DFT results

crystal & space group & system & functional & calculated band gap [eV] \\
\hline
TiWSi4 & Amm2 & -2.4% biaxial strain in the (001) plane & DFT (PBE) & 0.0 \\